* YSbS3 (space group P21/m): r²SCAN+rVV10 shifted to the HSE06 gap refractive index n for 589 nm light polarised at 23° to the c axis 3.14, principal refractive index at 589 nm (19° from a) 3.59, b-axis refractive index at 589 nm 3.60
* tin fluoride (SnF4) (space group Cmmm): r²SCAN+rVV10 shifted to the HSE06 gap refractive index na at 589 nm 1.49, b-axis refractive index at 589 nm 1.58, c-axis refractive index at 589 nm 1.55
* KICl4 (space group I4/mcm): r²SCAN+rVV10 shifted to the HSE06 gap ordinary index no at 589 nm (E ⊥ c) 2.01, c-axis refractive index at 589 nm 2.36
* Na3Y3NpSe8 (space group R-3m): r²SCAN+rVV10 shifted to the HSE06 gap ordinary index no at 589 nm (E ⊥ c) 2.59, c-axis refractive index at 589 nm 2.35
* lithium nickel chromium sulfide (Li3NiCr3S8) (space group R-3m): r²SCAN shifted to the HSE06 gap ordinary index no at 589 nm (E ⊥ c) 3.36, c-axis refractive index at 589 nm 2.62
* LiNd6O4(BO3)3F2 (space group C2/c): r²SCAN shifted to the HSE06 gap b-axis refractive index at 589 nm 1.83, principal refractive index at 589 nm (5° from a) 1.83, 589 nm index of refraction with vibration direction nearly normal to (001) 1.86
* LaBSe3 (space group Pna21): r²SCAN shifted to the HSE06 gap refractive index na at 589 nm 2.72, b-axis refractive index at 589 nm 2.86, c-axis refractive index at 589 nm 2.84
* calcium cobalt manganese oxide (Ca3CoMnO6) (space group C2/c): r²SCAN+U shifted to the HSE06 gap b-axis refractive index at 589 nm 2.12, refractive index n for 589 nm light polarised at 35° to the c axis 2.12, principal refractive index at 589 nm (38° from a) 2.21
* C18H13AuFP (space group P-1): r²SCAN+rVV10 shifted to the HSE06 gap real part of the refractive index at 589 nm with the electric field 38° off the b axis 1.91, refractive index n for 589 nm light polarised at 49° to the c axis 1.99, principal refractive index at 589 nm (54° from a) 2.03
* C17H19NO3 (space group P21): r²SCAN+rVV10 shifted to the HSE06 gap principal refractive index at 589 nm (33° from a) 1.75, refractive index n for 589 nm light polarised at 47° to the c axis 1.91, b-axis refractive index at 589 nm 1.94
* sodium plutonium oxide (Na5PuO5) (space group C2/m): r²SCAN shifted to the HSE06 gap b-axis refractive index at 589 nm 1.76, refractive index na at 589 nm 1.82, refractive index along c* at a wavelength of 589 nm 1.84
* (C6H8N4)I2 (space group C2/m): r²SCAN+rVV10 shifted to the HSE06 gap principal refractive index at 589 nm (24° from a) 1.73, refractive index n for 589 nm light polarised at 42° to the c axis 2.03, b-axis refractive index at 589 nm 2.04